DFT-LDA predicts that a lead substitutional on tin in ZnSnBi2 (I-42d) (1 in every 8 substituted) (remark: doubtful: it includes the strain energy of another functional's geometry) has a substitution energy E_sub of 0.23 eV.
MACE-MPA-0 (machine-learned potential) gives Co5CuGa4 (P4/mmm) a Voigt–Reuss–Hill shear modulus of 74.27 GPa, an E_Hill of 195.8 GPa, a c11 of 232.7 GPa, a c12 of 151.8 GPa, a c13 of 153.0 GPa and a c33 of 232.4 GPa.
PBEsol+D3(BJ) predicts that the Se (110) surface (Cmcm) (slab thickness = 8.7 Å) (remark: doubtful) has a DOS within ~0.2 eV of EF of 0.532 states/eV per atom.
HSE06 hybrid DFT gives MoSi3C4 (Cm) a DOS within ~0.2 eV of EF of 0.117 states/eV per atom.
r²SCAN+rVV10 predicts that Rh5AgIn4 (P4/mmm) has a computed Eg of 0.00 eV.
DFT (PBEsol) gives neutral antisite gold on the iridium sublattice in Ir2AuZn3 (Cmmm) (relative to the pure elements, supercell of 24 atoms) an E_form of 0.16 eV.
MACE-MPA-0 (machine-learned potential) predicts that a neutral nitrogen vacancy (next to 2 Hf and 4 Ti) in ordered Hf0.75Ti0.25N (P4/mmm) (relative to the pure elements, supercell of 32 atoms) has an E_form of 2.87 eV.
PBEsol+DMFT predicts that Hf2MoFe3 (R-3m) (remark: not the ground state) has a max. long-lived d moment (PM state) of 0.792 Bohr magnetons and a highest instantaneous on-site magnetic moment of the d electrons of 1.984 Bohr magnetons.
optPBE-vdW gives ScHfP2 (R-3m) a DOS within ~0.2 eV of EF of 0.362 states/eV per atom and an avg. Fermi velocity vF of 6.653 10⁵ m/s.
DFT (PBEsol) gives the Co2Se3 (0001) surface (R-3c) (slab thickness = 7.7 Å) an E_surf of 0.32 J m⁻².
DFT-LDA gives the (110) surface of CaLaNiCu (Amm2) (7.1 Å film) an E_vac − EF of 3.20 eV.
HSE06 hybrid DFT gives a neutral Ni-on-Sn antisite (6-fold site) in CuNi3Sn2Sb (Cm) (35-atom cell) a DOS within ~0.4 eV of EF of 0.370 states/eV per atom.